Simulation summary

According to PBE, Ag1 Al1 Cu1 Pt1 (Pmmm, orthorhombic) (at 6 GPa) has a calculated band gap of 0.00 eV. At the MACE-MPA-0+D3(BJ) (machine-learned potential) level, In6Ga2Te3Se5 (Pm) shows a heat of formation of -0.41 eV/atom. At the PBEsol level, Co3 Ru3 Ta1 W1 (P4mm, tetragonal) shows an average DOS within approximately ±0.2 eV of the Fermi level of 0.885 states/eV per atom. According to PBE, Si1 Sm1 Zn1 (P4/nmm, tetragonal) (uniaxially strained by -4.5% along [100], zero transverse strain) has an average nearest-neighbor distance ⟨dNN⟩ of 2.706 Å, a smallest first-neighbour distance of silicon of 2.540 Å and a maximum distance from Si to its first-shell neighbors of 2.618 Å. At the PBE level, Cs1 Mo2 O6 (Fd-3m, cubic) shows an average DOS within approximately ±0.4 eV of the Fermi level of 0.453 states/eV per atom, a spin polarization P close to the Fermi level of 45.76 % and a maximum local spin moment of 0.390 μ_B. At the PET-OMAD-S (machine-learned potential) level, C5 Nb2 V2 W1 (R-3m, rhombohedral) shows a heat of formation of -0.40 eV/atom. At the HSE06@PBE level, SnGeSe2 (Pmc21) shows a calculated band gap of 0.99 eV. At the r²SCAN level, ordered CsPbBr2.5I0.5 (Cmmm, orthorhombic) (under biaxial strain of +1.6% in the (010) plane) shows a calculated smallest valence-to-conduction band gap at the same k-point of 1.972 eV. According to PBE, luzonite Ga0.75Al0.25As (at 6 GPa) has an atomic volume of 22.1 Å^3/atom. According to SevenNet-l3i5 (machine-learned potential), a free-standing 2D crystal of silicon ditelluride (SiTe2) has a heat of formation of 0.03 eV/atom. According to PBEsol, cotunnite-type calcium fluoride has a direction-averaged hole mass mh (harmonic mean) of 2.148 m₀. According to r²SCAN, Mg1 O4 Sr1 (I422, tetragonal) has a direction-averaged hole mass mh (harmonic mean) of 1.418 m₀.